{"formula": "BN", "sg": "F-43m", "case": "C on B's site next to S on N's site, charge +1, spin 1/2, about C3v symmetry, nucleus: B with 4 N at 1.55 to 1.61 Å, 2.6 Å from the atom with the most spin, mean of 6 alike", "xc": "hybrid DFT (HSE06)", "remark": "in a test radical the isotropic part was over 25% off the all-electron value", "smallest-magnitude ¹¹B A-tensor principal component [MHz]": 1.82, "intermediate-magnitude principal value of A(¹¹B) [MHz]": 2.36, "boron-11 HFC principal value (largest in magnitude) [MHz]": 5.25, "core-polarization correction to the ¹¹B Fermi-contact hyperfine coupling [MHz]": -0.88}